## In on the Si site near the a-SiO2/a-InGaZnO4 heterointerface (interface model 2), 3.0 Å into the amorphous SiO2 from interface 1, at a site bonded to 4 O
TASK results
remark: one site in one model; one charge is only metastable; the same calculation in HSE06 missed its lab check
ε(0/-1) − E_VBM, a-InGaZnO4: -0.06 eV